DFT results

1. Rh(111) (clean surface), ordered monolayer of the thiol C6H6S (R-SH → RS* + ½ H2, R = phenyl), areal density 4.6 nm⁻², 2-molecule supercell: optB88-vdW on rev-vdW-DF2 geometries (remark: not checked against measurements) monolayer formation energy per molecule from the uncoated substrate and the vapor (negative values favorable) -2.08 eV